DFT results

Task: estimate the AM05 result for orthorhombic Na3Li3H4At2 (C222) (remark: doubtful: it includes the strain energy of another functional's geometry).
Answer: energy of mixing from Na3H2At and Li3H2At in the I4/mmm structure 4.465 meV/atom